Compound; System; Functional; Remark; Absolute value of the vacuum-level step across it [V]; Thickness between the outermost atomic planes [angstrom]
Ga2Se2Te monolayer, α-In2Se3 structure, selenium-gallium-selenium-gallium-tellurium from the bottom; the polar form is the one with its fourfold metal below, lowest form kept from a search in a 2×2 cell, on the polar form's lattice, space group Cm; r²SCAN+rVV10; "not checked against measurements; only roughly relaxed, and may have returned to the polar or another known form"; 0.65; 8.62